Simulation summary

| compound | symmetry | case | theory | remark | result | experiment |
|---|---|---|---|---|---|---|
| InAl2 | R-3m | - | r²SCAN | - | V/N 23.1 Å^3/atom | - |
| ZnCd2C3N6 | C2/m | at 16 GPa | PBEsol | without LO-TO splitting | highest optical phonon frequency at Γ 2127 cm⁻¹ | - |
| La3GaO | P4/mmm | - | HSE06 | - | E_f -1.34 eV/atom | - |
| Pt2P3N | P21 | -4.5% uniaxial strain along [010] | r²SCAN | - | calculated bandgap 0.35 eV | - |
| cuprous oxide (Cu2O) | Pn-3m | at 4 GPa | r²SCAN | - | lattice constant a 4.205 Å; mass density 6.393 g/cm³; ⟨dNN⟩ 1.821 Å; shortest Cu–neighbor distance in the first coordination shell 1.821 Å; maximum first-shell bond length around copper 1.821 Å; volumetric strain -2.894 % | Cu2O (Pn-3m) at ambient pressure: density = 6 g/cm³ (293 to 298 K); Cu2O (cubic, Pn-3m) at ambient pressure: a = 4.26 Å |
| SrMgAu2Si2 | P-3m1 | - | SevenNet-0 (machine-learned potential) | - | bulk elastic modulus 73 GPa | - |
| ZrSnPtS6 | P3m1 | +2.25% shear strain between [11-20] and [1-100] | DD-RSH-CAM | - | calculated Eg (direct) 2.040 eV | - |
| ZrSi4C2Ge3 | Imm2 | - | PBEsol | - | lowest q = 0 optical phonon frequency ν_opt (minus sign if imaginary) 80.68 cm⁻¹ | - |
| Hg2ZnSe3 | P3m1 | at 2 GPa | HSE06 | - | calculated Eg (direct) 0.442 eV | - |
| aluminum niobate (AlNbO4) | F-43m | at 6 GPa | PBEsol | - | V/N 22.4 Å^3/atom | - |
| strontium monosilicide (SrSi) | Pnma | - | PBEsol | - | resistivity ρ at 300 K 38.0 μΩ-cm | - |
| CdHgZnSe3 | P3m1 | - | PBEsol | - | bulk elastic modulus 55 GPa | - |
| As4Se4Br3Cl | Cm | - | r²SCAN+D3(BJ) | - | lowest q = 0 optical phonon frequency ν_opt (minus sign if imaginary) 21.83 cm⁻¹ | - |
| ordered Rb0.5K0.5O | C2/c | +2.25% uniaxial strain along [001], other dimensions held | B1WC | - | calculated Eg (direct) 3.613 eV | - |
| AgGaP2Se5S | P1 | - | PET-OMat-S+D3(BJ) (machine-learned potential) | - | E_f -0.23 eV/atom | - |
| HgPtCl6 | C2/m | -1.5% uniaxial strain along [001] | r²SCAN+D3(BJ) | - | lowest q = 0 optical phonon frequency ν_opt (minus sign if imaginary) 47.16 cm⁻¹ | - |
| KAsF4 | C2 | +1.5% biaxial strain in the (001) plane | QSGW | - | calculated bandgap 9.64 eV | - |
| LaYRu2Co2B4 | C222 | +1.5% uniaxial strain along [100] | PBEsol | - | average DOS within approximately ±0.2 eV of the Fermi level 0.275 states/eV per atom; strain energy Es 2.760 meV/atom; stress along the uniaxial loading direction (positive for tension) 4.509 GPa | - |
| Ge3TeSe8 | R-3m | - | r²SCAN+rVV10 | - | mass density 5.610 g/cm³; ⟨dNN⟩ 2.598 Å; lattice constant a 7.351 Å; c lattice constant 18.54 Å; mean Ge-site bond distance (CN = 6) 2.586 Å | - |
| RbLaSe2 | R-3m | - | PBEsol | - | harmonic mean of the directional hole effective masses 0.601 m_e | - |
| Hf3NbC2N2 | P4/mmm | - | HSE06 | - | E_f -1.34 eV/atom | - |
| KTlS3 | Cmc21 | +3.38% shear strain between [001] and [010] | LDA | - | strain energy Es 1.027 meV/atom; σ_shear 0.405 GPa | - |
| PdGeTe | Pmn21 | - | r²SCAN+SOC | - | average DOS within approximately ±0.2 eV of the Fermi level 0.345 states/eV per atom | - |
| CsRbTe | F-43m | - | HSE06 | without LO-TO splitting | highest optical phonon frequency at Γ 74 cm⁻¹ | - |